First-principles data

Calculations on the reaction O-H* + Hf(NMe2)4 → O-Hf(NMe2)3* + HNMe2 (Hf(NMe2)4 = tetrakis(dimethylamido)hafnium) at a full inhibitor layer of butylphosphonic acid (bound by BuPO3H2 + OH* → PC4H10O3* + H2O; 3.4 per nm²), less one molecule per cell, on amorphous SiO2 with 4.1 OH per nm² (1.45 nm² cell, gas at 10 Pa) with transition-state theory on HSE06-D3(BJ)//r2SCAN+rVV10 (remark: not checked against measurements; a higher saddle may lie on the way; an unconfirmed saddle; one patch of a glass that a learned potential made; the slab has a lower form; with estimated vibrations) yield a log10 of the rate constant of the reaction from the adsorbed state in s⁻¹ (250 °C) of 8.4. With transition-state theory on optB88-vdW//r2SCAN+rVV10, we obtain for the reaction [CH3O3S]* + HfCp(NMe2)3 → NMe2* + [CH3O3S]Hf(C5H5)(NMe2)2 (HfCp(NMe2)3 = (cyclopentadienyl)tris(dimethylamido)hafnium) at a full inhibitor layer of methanesulfonic acid (bound by MeSO3H + NH2* → CH3SO3* + NH3; 3.4 per nm²) on amorphous Si3N4 with 4.3 NH2 and 4.3 NH per nm² (1.16 nm² cell, gas at 10 Pa) (remark: not checked against measurements; from a constrained structure, not a true saddle; its edge-sharing tetrahedra may be unusually reactive; one patch of a glass that a learned potential made; the slab has a lower form; with estimated vibrations) a log10 of the rate constant of the reaction from the adsorbed state in s⁻¹ (250 °C) of -29.5. Calculations on the reaction MoOCl4 → MoOCl3* + Cl* at a full inhibitor layer of butanal (bound by butanal → C4H7O* + ½ H2; 5.9 per nm²), less one molecule per cell, on bare Mo(110) (1.54 nm² cell, gas at 10 Pa) with transition-state theory on rev-vdW-DF2//r2SCAN+rVV10 (remark: not checked against measurements; from a constrained structure, not a true saddle; the adsorbed precursor is ionized, so this holds only at about one per cell; the rate leaves out the wait in a deeper state, so may be far too fast; the top may be a constrained point on the way into the layer; with estimated vibrations) yield a log10 of the rate constant of the reaction from the adsorbed state in s⁻¹ (400 °C) of 6.3. Calculations on the reaction [C2H3O2]* + Ru(EtCp)(NC4H4) → EtCp* + [C2H3O2]Ru(NC4H4)* (Ru(EtCp)(NC4H4) = (ethylcyclopentadienyl)(pyrrolyl)ruthenium) at a full inhibitor layer of acetic acid (bound by AcOH → C2H3O2* + ½ H2; 7.6 per nm²), less one molecule per cell, on clean Ru(0001) (in-plane cell area 1.57 nm², pressure of the gas 10 Pa) with transition-state theory on rev-vdW-DF2//r2SCAN+rVV10 (remark: not checked against measurements; from a constrained structure, not a true saddle; with estimated vibrations) yield a log10 of the rate constant of the reaction from the adsorbed state in s⁻¹ (250 °C) of -36.0. Calculations on the reaction Ru(tmm)(CO)3 → Ru(tmm)(CO)2* + CO* (Ru(tmm)(CO)3 = tricarbonyl(trimethylenemethane)ruthenium) at a full inhibitor layer of ethanethiol (bound by EtSH → C2H5S* + ½ H2; 5.0 per nm²), less one molecule per cell, on bare TiN(100) (1.78 nm² cell, gas at 10 Pa) with transition-state theory on rev-vdW-DF2//r2SCAN+rVV10 (remark: not checked against measurements; a higher saddle may lie on the way; from a constrained structure, not a true saddle; with estimated vibrations) yield a log10 of the rate constant of the reaction from the adsorbed state in s⁻¹ (250 °C) of -9.3. With transition-state theory on HSE06-D3(BJ)//r2SCAN+rVV10, we obtain for the reaction O-H* + HfCl4 → O-HfCl3* + HCl at a full inhibitor layer of butylphosphonic acid (bound by BuPO3H2 + OH* → PC4H10O3* + H2O; 5.4 per nm²), less one molecule per cell, on amorphous Al₂O₃ with 7.2×10¹⁴ OH/cm² (in-plane cell area 1.11 nm², pressure of the gas 10 Pa) (remark: not checked against measurements; from a constrained structure, not a true saddle; one patch of a glass that a learned potential made; the products lie above the transition state; the reference layer relaxed to a lower form; the slab has a lower form; the top may be a constrained point on the way into the layer; with estimated vibrations) a log10 of the rate constant of the reaction from the adsorbed state in s⁻¹ (250 °C) of 7.2. Calculations on the reaction O-H* + Ru(dmbd)(CO)3 → O-Ru(CO)3(dmbd·H)* (Ru(dmbd)(CO)3 = tricarbonyl(2,3-dimethylbutadiene)ruthenium) on hydroxylated m-ZrO₂(1̄11) with 4.5 × 10¹⁴ bridging OH/cm² (in-plane cell area 1.33 nm², pressure of the gas 10 Pa) with transition-state theory on rev-vdW-DF2//r2SCAN+rVV10 (remark: this method missed its lab check on sticking probabilities; a higher saddle may lie on the way; a lower path may exist; with estimated vibrations) yield a log10 of the rate constant of the reaction from the adsorbed state in s⁻¹ (250 °C) of -3.9. With transition-state theory on rev-vdW-DF2//r2SCAN+rVV10, we obtain for the reaction O-H* + Hf(NEtMe)4 → O-Hf(NEtMe)3* + HNEtMe (Hf(NEtMe)4 = tetrakis(ethylmethylamido)hafnium) at a full inhibitor layer of butanethiol (bound by BuSH + OH* → C4H9S* + H2O; 3.3 per nm²) on amorphous HfO2 with 6.7 OH per nm² (1.19 nm² cell, gas at 10 Pa) (remark: not checked against measurements; from a constrained structure, not a true saddle; one patch of a glass that a learned potential made; with estimated vibrations) a log10 of the rate constant of the reaction from the adsorbed state in s⁻¹ (250 °C) of -5.1. Calculations on the reaction [C5H4N]* + HfI4 → I* + [C5H4N]HfI3* at a full inhibitor layer of pyridine (bound by pyridine → C5H4N* + ½ H2; 4.7 per nm²), less one molecule per cell, on clean W(110) (in-plane cell area 1.48 nm², pressure of the gas 10 Pa) with transition-state theory on rev-vdW-DF2//r2SCAN+rVV10 (remark: not checked against measurements; from a constrained structure, not a true saddle; the top may be a constrained point on the way into the layer; with estimated vibrations) yield a log10 of the rate constant of the reaction from the adsorbed state in s⁻¹ (250 °C) of 3.6. Calculations on the reaction BuPO3H2 → C4H10O3P* + H* (by C-H scission; BuPO3H2 = butylphosphonic acid) on clean Cu(111) (in-plane cell area 1.48 nm², pressure of the gas 10 Pa) with transition-state theory on optB88-vdW//r2SCAN+rVV10 (remark: r2SCAN+rVV10 missed its lab check on sticking probabilities; with estimated vibrations) yield a log10 of the rate constant of the reaction from the adsorbed state in s⁻¹ (250 °C) of -1.9. Calculations on the reaction Hf(NMe2)4 → Hf(NMe2)3* + NMe2* (Hf(NMe2)4 = tetrakis(dimethylamido)hafnium) at a full inhibitor layer of aniline (bound by aniline + OH* → C6H6N* + H2O; 4.2 per nm²) on Cu₂O(100) with a bridging OH density of 5.6 nm⁻², as a model of the native oxide on Cu (in-plane cell area 1.43 nm², pressure of the gas 10 Pa) with transition-state theory on rev-vdW-DF2//r2SCAN+rVV10 (remark: not checked against measurements; from a constrained structure, not a true saddle; with estimated vibrations) yield a log10 of the rate constant of the reaction from the adsorbed state in s⁻¹ (250 °C) of -43.6. Calculations on the reaction MoCl5 → MoCl4* + Cl* at a full inhibitor layer of butanethiol (bound by BuSH + OH* → C4H9S* + H2O; 4.1 per nm²), less one molecule per cell, on amorphous MoO₃ with an OH density of 4.1 nm⁻², as a model of native Mo oxide (in-plane cell area 1.46 nm², pressure of the gas 10 Pa) with transition-state theory on optB88-vdW//r2SCAN+rVV10 (remark: not checked against measurements; a structure isn't fully relaxed; from a constrained structure, not a true saddle; may be too low, as electrons probably enter the slab's coarsely sampled conduction band; one patch of a glass that a learned potential made; with estimated vibrations) yield a log10 of the rate constant of the reaction from the adsorbed state in s⁻¹ (400 °C) of 7.5. With transition-state theory on rev-vdW-DF2//r2SCAN+rVV10, we obtain for the reaction N-H* + RuO4 → N-RuO3(OH)* on a-Si₂N₂O with NH₂, OH and NH surface densities of 1.7, 3.4 and 3.4 nm⁻² (in-plane cell area 1.18 nm², pressure of the gas 10 Pa) (remark: this method missed its lab check on sticking probabilities; an electron probably moves on adsorption; its edge-sharing tetrahedra may be unusually reactive; one patch of a glass that a learned potential made; the slab has a lower form; with estimated vibrations) a log10 of the rate constant of the reaction from the adsorbed state in s⁻¹ (250 °C) of 0.5. Calculations on the reaction MoOCl4 → MoOCl3* + Cl* (with one of the surface's O pulled off it and onto the Mo) on amorphous Ta₂O₅ with 4.7×10¹⁴ OH/cm² (in-plane cell area 1.27 nm², pressure of the gas 10 Pa) with transition-state theory on optB88-vdW//r2SCAN+rVV10 (remark: r2SCAN+rVV10 missed its lab check on sticking probabilities; a lower path may exist; includes a surface proton's move; one patch of a glass that a learned potential made; the slab has a lower form; with estimated vibrations) yield a log10 of the rate constant of the reaction from the adsorbed state in s⁻¹ (250 °C) of 8.7. Calculations on the reaction [C2H3O2]* + MoCl5 → Cl* + [C2H3O2]MoCl4* at a full inhibitor layer of acetic acid (bound by AcOH + OH* → C2H3O2* + H2O; 5.7 per nm²), less one molecule per cell, on w-CoO(0001) with a bridging OH density of 5.7 × 10¹⁴ cm⁻² (Co native oxide model) (in-plane cell area 1.40 nm², pressure of the gas 10 Pa) with transition-state theory on HSE06-D3(BJ)//r2SCAN+rVV10 (remark: not checked against measurements; from a constrained structure, not a true saddle; its electronic state is in doubt; with estimated vibrations) yield a log10 of the rate constant of the reaction from the adsorbed state in s⁻¹ (400 °C) of 9.2. With transition-state theory on HSE06-D3(BJ)//r2SCAN+rVV10, we obtain for the reaction B2H6 → B2H5* + H* (opening one of the surface's Si-Si bonds) on H-terminated Si(110) (one H per top-layer Si atom) (in-plane cell area 1.25 nm², pressure of the gas 10 Pa) (remark: r2SCAN+rVV10 missed its lab check on sticking probabilities; with estimated vibrations) a log10 of the rate constant of the reaction from the adsorbed state in s⁻¹ (250 °C) of -13.8.